Computed values

When FeRhLa₂Si₄ [Pm, monoclinic] is calculated with SG4, the density of states within about 0.4 eV of the Fermi level is 0.492 states/eV per atom.

We ran r²SCAN+SOC on SrLaIr2Ga2 [P-3m1] and found that its density of states within about 0.4 eV of the Fermi level is 0.561 states/eV per atom.

We ran r2SCAN on Hf substituting for Zr in γ-ZrH [P42/mmc] (25% Hf) and found that its density of states within about 0.4 eV of the Fermi level is 0.465 states/eV per atom.

We ran r2SCAN on neutral Va_Au (site 1 of 7) in Au₁₃Pd₃ [Amm2, orthorhombic] (32-atom host supercell) and found that its density of states within about 0.4 eV of the Fermi level is 0.300 states/eV per atom.

We ran PBEsol on Nb substituting for Zr (site 1 of 3) in ZrVN2 [P3m1] (16.7% Nb) and found that its density of states within about 0.4 eV of the Fermi level is 0.636 states/eV per atom.

We ran PBEsol on TaZr₂Ge₂ [P4/mbm, tetragonal] and found that its density of states within about 0.4 eV of the Fermi level is 0.482 states/eV per atom, its shear modulus (Hill average) is 100.8 GPa, its Young's modulus (Hill average) is 249.7 GPa, its elastic constant C11 is 300.4 GPa, its elastic constant C12 is 97.56 GPa and its elastic constant C13 is 104.8 GPa.

We ran r²SCAN+rVV10 on Ti₃SiN₂ [P6₃/mmc, hexagonal] and found that its density of states within about 0.4 eV of the Fermi level is 0.371 states/eV per atom.

We ran PBEsol on P_Se (site 3 of 3) in AuY₆Se₅ [C2/m, monoclinic] (x_P = 20%) and found that its density of states within about 0.4 eV of the Fermi level is 0.408 states/eV per atom.